DFT results

NaCaPt6Au2B2 in P6/mmm, (10-12) surface / r2SCAN / work function φ: 4.7 eV
orthorhombic Ca<sub>2</sub>ZnAl in #26 / r2SCAN / V/N: 28 Å^3/atom
orthorhombic Ga<sub>2</sub>Al<sub>2</sub>GeSb<sub>2</sub>Te in #16 / r2SCAN / computed minimum vertical gap between the valence and conduction bands: 1.00 eV
tetragonal Ir<sub>4</sub>Be<sub>3</sub>Zn in #123 / r2SCAN / net magnetic moment μ: 0.0 Bohr magnetons per atom